## NaLa2RuO6 (P21/c)
r2SCAN meta-GGA results
La quadrupolar coupling magnitude: 56.8 MHz
highest La NQR frequency: 12.1 MHz
V$_{zz}$ at the Ru nucleus: 1.28 ×10²¹ V/m²
ruthenium electric field gradient (EFG) asymmetry parameter: 0.78
Ru quadrupolar coupling magnitude: 14.2 MHz
highest Ru NQR frequency: 3.90 MHz

## CaAg$_2$Zn$_2$ (I4/mmm, no. 139)
r2SCAN meta-GGA results
Zn quadrupolar coupling magnitude: 7.61 MHz
highest Zn NQR frequency: 2.28 MHz

## LiCeSbO (P4/nmm, no. 129)
r2SCAN meta-GGA results
Sb quadrupolar coupling magnitude: 248 MHz
highest Sb NQR frequency: 66.2 MHz
V$_{zz}$ at the O nucleus: -0.42 ×10²¹ V/m²
oxygen electric field gradient (EFG) asymmetry parameter: 0.16
O quadrupolar coupling magnitude: 0.257 MHz
highest O NQR frequency: 0.077 MHz

## Nb$_4$SnC$_2$Sb (P-6m2, no. 187)
r2SCAN meta-GGA results
Sb quadrupolar coupling magnitude: 225 MHz
highest Sb NQR frequency: 67.5 MHz

## Pd$_8$GaSb$_2$ (C2/m, no. 12)
r2SCAN meta-GGA results
Sb quadrupolar coupling magnitude: 70.2 MHz
highest Sb NQR frequency: 20.7 MHz

## Na$_2$NiRh$_2$S$_6$ (C2/m, no. 12)
r2SCAN meta-GGA results
Ni quadrupolar coupling magnitude: 7.65 MHz
highest Ni NQR frequency: 4.36 MHz
V$_{zz}$ at the Rh nucleus: 3.65 ×10²¹ V/m²
rhodium electric field gradient (EFG) asymmetry parameter: 0.33

## HfNbCAs (P-6m2, no. 187)
r2SCAN meta-GGA results
Nb quadrupolar coupling magnitude: 13.5 MHz
highest Nb NQR frequency: 2.25 MHz
V$_{zz}$ at the C nucleus: 0.01 ×10²¹ V/m²

## La$_2$ZrIr$_3$Ge$_4$ (P-4m2, no. 115)
r2SCAN meta-GGA results
Zr quadrupolar coupling magnitude: 20.7 MHz
highest Zr NQR frequency: 6.20 MHz

## Ba2NiPo3O12 (R-3m)
r2SCAN meta-GGA results
Ni quadrupolar coupling magnitude: 8.23 MHz
highest Ni NQR frequency: 4.22 MHz
V$_{zz}$ at the Po nucleus: -40.9 ×10²¹ V/m²
polonium electric field gradient (EFG) asymmetry parameter: 0.10

## MnIn$_2$GaO$_6$ (P1, no. 1)
r²SCAN+U results
Ga quadrupolar coupling magnitude: 26.1 MHz
highest Ga NQR frequency: 13.2 MHz

## C$_{16}$H$_{11}$Cl$_2$NOS (P-1, no. 2)
r²SCAN+rVV10 results
N quadrupolar coupling magnitude: 3.33 MHz
highest N NQR frequency: 2.94 MHz
V$_{zz}$ at the S nucleus: -23.9 ×10²¹ V/m²
sulfur electric field gradient (EFG) asymmetry parameter: 0.75
S quadrupolar coupling magnitude: 40.2 MHz
highest S NQR frequency: 21.9 MHz

## NdRuAsO (P4/nmm, no. 129)
r2SCAN meta-GGA results
As quadrupolar coupling magnitude: 44.2 MHz
highest As NQR frequency: 22.1 MHz
V$_{zz}$ at the O nucleus: 0.46 ×10²¹ V/m²
oxygen electric field gradient (EFG) asymmetry parameter: 0.00
O quadrupolar coupling magnitude: 0.287 MHz
highest O NQR frequency: 0.086 MHz